[HSE] MgCdS2 (space group P-4m2): computed band gap = 3.01 eV
[DFT-LDA] Au1 Ca4 Cu1 (space group I422), +2% biaxial (001) strain at constant perpendicular cell length: density of states within about 0.2 eV of the Fermi level = 0.754 states/eV per atom
[r2SCAN+rVV10] ordered MgS₀.₂Te₀.₈ (space group R3m): formation energy = -1.12 eV/atom
[SevenNet-0 (machine-learned potential)] ordered Ge₀.₈₇₅Si₀.₁₂₅ (space group Cm): formation energy = -0.01 eV/atom